{"formula": "bare anatase TiO2(101)", "case": "ordered monolayer of the carboxylic acid C12H25NO2 (R-COOH → RCOO* + H*, R = 11-aminoundecyl, H* on a surface anion)", "xc": "BEEF-vdW on rev-vdW-DF2 geometries", "remark": "not checked against measurements; a small difference, which magnifies errors", "reaction energy per added molecule (on going from 2.58 to 3.45 per nm², negative if favourable) [eV]": -2.2, "reaction energy per added molecule (on going from 3.45 to 5.17 per nm², negative if favourable) [eV]": -0.9}
{"formula": "bare Al(111) substrate", "case": "ordered monolayer of the phosphonic acid C2H7O3P (R-PO(OH)2 → RPO3H* + ½ H2, R = ethyl)", "xc": "optB88-vdW on rev-vdW-DF2 geometries", "remark": "not checked against measurements; a thicker slab binds a little more weakly; a small difference, which magnifies errors", "reaction energy per added molecule (on going from 3.63 to 4.15 per nm², negative if favourable) [eV]": -2.7, "reaction energy per added molecule (on going from 4.15 to 4.84 per nm², negative if favourable) [eV]": -2.1}
{"formula": "bare Rh(111) substrate", "case": "ordered monolayer of the phosphonic acid C6H2F5O3P (R-PO(OH)2 → RPO3H* + ½ H2, R = pentafluorophenyl)", "xc": "r²SCAN+rVV10 on rev-vdW-DF2 geometries", "remark": "not checked against measurements; a small difference, which magnifies errors", "reaction energy per added molecule (on going from 2.68 to 3.22 per nm², negative if favourable) [eV]": -2.8, "reaction energy per added molecule (on going from 3.22 to 4.02 per nm², negative if favourable) [eV]": -2.8}
{"formula": "bare wurtzite ZnO(101̄0)", "case": "ordered monolayer of the phosphonic acid C11H26NO3P (R-PO(OH)2 → RPO3H* + H*, R = 11-aminoundecyl, H* on a surface anion)", "xc": "optB88-vdW on rev-vdW-DF2 geometries", "remark": "not checked against measurements; a small difference, which magnifies errors; at one density or more, protons moved, so the layer isn't quite the equation's product", "reaction energy per added molecule (on going from 2.39 to 2.98 per nm², negative if favourable) [eV]": -4.7}
{"formula": "bare rutile SnO2(110)", "case": "ordered monolayer of the alcohol C12H26O (R-OH → RO* + H*, R = dodecyl, H* on a surface anion)", "xc": "BEEF-vdW on rev-vdW-DF2 geometries", "remark": "not checked against measurements; sensitive to the slab's thickness; a small difference, which magnifies errors", "reaction energy per added molecule (on going from 2.33 to 3.11 per nm², negative if favourable) [eV]": -1.5}
{"formula": "clean NiAl(110) surface", "case": "ordered monolayer of the thiol C7H8S (R-SH → RS* + ½ H2, R = benzyl)", "xc": "optB88-vdW on rev-vdW-DF2 geometries", "remark": "not checked against measurements; a small difference, which magnifies errors", "reaction energy per added molecule (on going from 3.46 to 4.33 per nm², negative if favourable) [eV]": -1.7}
{"formula": "clean AlN(101̄0) surface", "case": "ordered monolayer of the carboxylic acid C13H23F3O2 (R-COOH → RCOO* + H*, R = 12,12,12-trifluorododecyl, H* on a surface anion)", "xc": "r²SCAN+rVV10 on rev-vdW-DF2 geometries", "remark": "not checked against measurements; a small difference, which magnifies errors", "reaction energy per added molecule (on going from 2.59 to 3.24 per nm², negative if favourable) [eV]": -6.1, "reaction energy per added molecule (on going from 3.24 to 4.32 per nm², negative if favourable) [eV]": -3.3}
{"formula": "clean MgO(100) surface", "case": "ordered monolayer of the amine C12H27N (R-NH2 → RNH2*, R = dodecyl)", "xc": "r²SCAN+rVV10 on rev-vdW-DF2 geometries", "remark": "not checked against measurements; a small difference, which magnifies errors", "reaction energy per added molecule (on going from 3.25 to 3.79 per nm², negative if favourable) [eV]": -1.9, "reaction energy per added molecule (on going from 3.79 to 4.55 per nm², negative if favourable) [eV]": -1.7}
{"formula": "clean monoclinic HfO₂(001)", "case": "ordered monolayer of the carboxylic acid C8H8O2 (R-COOH → RCOO* + H*, R = benzyl, H* on a surface anion)", "xc": "rev-vdW-DF2", "remark": "not checked against measurements; the surface may rebuild to a lower form; a small difference, which magnifies errors; at one density or more, includes a rearrangement of the surface", "reaction energy per added molecule (on going from 2.53 to 3.79 per nm², negative if favourable) [eV]": -2.3}
{"formula": "bare GeO₂(110) in the rutile structure", "case": "ordered monolayer of the sulfonic acid C6H6O3S (R-SO3H → RSO3* + H*, R = phenyl, H* on a surface anion)", "xc": "rev-vdW-DF2", "remark": "not checked against measurements; sensitive to the slab's thickness; a small difference, which magnifies errors", "reaction energy per added molecule (on going from 2.80 to 3.74 per nm², negative if favourable) [eV]": -1.4}
{"formula": "bare ZrN(100)", "case": "ordered monolayer of the thiol C8H18S (R-SH → RS* + ½ H2, R = octyl)", "xc": "r²SCAN+rVV10 on rev-vdW-DF2 geometries", "remark": "not checked against measurements; a small difference, which magnifies errors", "reaction energy per added molecule (on going from 3.18 to 3.82 per nm², negative if favourable) [eV]": -3.0, "reaction energy per added molecule (on going from 3.82 to 4.77 per nm², negative if favourable) [eV]": -2.4}
{"formula": "bare W(110) substrate", "case": "ordered monolayer of the thiol C18H38S (R-SH → RS* + ½ H2, R = octadecyl)", "xc": "BEEF-vdW on rev-vdW-DF2 geometries", "remark": "not checked against measurements; a small difference, which magnifies errors", "reaction energy per added molecule (on going from 3.54 to 4.04 per nm², negative if favourable) [eV]": -3.0, "reaction energy per added molecule (on going from 4.04 to 4.72 per nm², negative if favourable) [eV]": -3.3}
{"formula": "bare CoSi2(111), ending in a Si-Co-Si trilayer", "case": "ordered monolayer of the thiol C8H18S (R-SH → RS* + ½ H2, R = octyl)", "xc": "r²SCAN+rVV10 on rev-vdW-DF2 geometries", "remark": "not checked against measurements; a small difference, which magnifies errors", "reaction energy per added molecule (on going from 3.28 to 4.10 per nm², negative if favourable) [eV]": -1.5, "reaction energy per added molecule (on going from 4.10 to 5.47 per nm², negative if favourable) [eV]": 0.3}
{"formula": "bare Au(111) substrate", "case": "ordered monolayer of the alcohol C10H5F17O (R-OH → RO* + ½ H2, R = 1H,1H,2H,2H-perfluorodecyl)", "xc": "optB88-vdW on rev-vdW-DF2 geometries", "remark": "not checked against measurements; without the herringbone reconstruction; a small difference, which magnifies errors", "reaction energy per added molecule (on going from 2.29 to 2.75 per nm², negative if favourable) [eV]": -0.3, "reaction energy per added molecule (on going from 2.75 to 3.43 per nm², negative if favourable) [eV]": -0.6}